Calculations on In₂Sc₂P₃F₃ (No. 5) (+1.5% uniaxial strain parallel to [010]) with DFT-PBEsol yield a hole effective mass mh* harmonically averaged over directions of 1.199 m_0, an E_strain of 0.448 meV per atom and a uniaxial stress (+ tensile, − compressive) of 0.547 GPa.

Calculations on Al₅AgIrY (No. 12) (+2% uniaxial strain parallel to [010]) with SevenNet-0 (machine-learned potential) yield an E_strain of 1.465 meV per atom and a uniaxial stress (+ tensile, − compressive) of 1.190 GPa.

Calculations on dicalcium nitride (No. 166) with rev-vdW-DF2 (remark: without LO-TO splitting) yield an ω_max(Γ) of 404 cm-1.

Calculations on C₆H₄INO (No. 4) with r2SCAN+D3(BJ) yield an atomic volume of 12.7 Å³/atom.

With r2SCAN+rVV10, we obtain for C2INO (P-1) a me* of 2.10 m_0.

With DFT-r2SCAN, we obtain for AuLaCaSSe₂ (No. 63) a bulk elastic modulus of 53 GPa.

Calculations on PdPtCo₂ (No. 47) with rSCAN yield an electronic DOS in a window of about ±0.2 eV centered on the Fermi energy of 0.813 states/eV per atom, a Fermi-surface average of vF of 3.776 10⁵ m/s, a spin polarisation near the Fermi level of -66.44 % and a maximum local spin moment of 2.193 Bohr magnetons.

With DFT-r2SCAN, we obtain for Ni8Mg (I4/mmm) a D_calc of 8.242 g cm⁻³, an average nearest-neighbor distance of 2.434 Å, a lattice constant a of 7.510 Å, a length of lattice vector c of 3.528 Å and a mean distance between the magnesium site and the 12 closest atoms of 2.543 Å.

With DFT-r2SCAN, we obtain for Ag₅FBr₄ (No. 139) a lattice constant a of 9.307 Å, a length of lattice vector c of 5.474 Å, a D_calc of 6.149 g cm⁻³ and an average nearest-neighbor distance of 2.592 Å.

Calculations on Al₆Se₅S (No. 156) (at 0.5 gigapascals) with r2SCAN+D4 yield a hole effective mass mh* harmonically averaged over directions of 0.507 m_0.

Calculations on InGaAs2 (P3m1) with OFR2 yield a formation energy per atom of -0.31 eV/atom.

Calculations on ordered WS₀.₅SeTe₀.₅ (No. 156) (-0.8% biaxial strain parallel to (0001)) with SevenNet-0+D3(BJ) (machine-learned potential) yield an atomic volume of 20.3 Å³/atom.

Calculations on Al₂In₃B₂N₇ (No. 107) with AM05 yield an electronic DOS in a window of about ±0.4 eV centered on the Fermi energy of 0.141 states/eV per atom.

Calculations on GeCl₃F₃Si (No. 12) (at 3 gigapascals) with rVV10 yield an atomic volume of 19.6 Å³/atom.

Calculations on C₂₆H₂₀N₂O₄Te₄ (No. 15) with optB88-vdW yield a hole effective mass mh* harmonically averaged over directions of 6.439 m_0.

Calculations on ordered NiSi₀.₂₅Ge₀.₇₅ (No. 6) (-1.5% biaxial strain parallel to (010)) with DFT-r2SCAN yield an electronic DOS in a window of about ±0.2 eV centered on the Fermi energy of 0.257 states/eV per atom and a mean in-plane stress (negative in compression) of -2.869 GPa.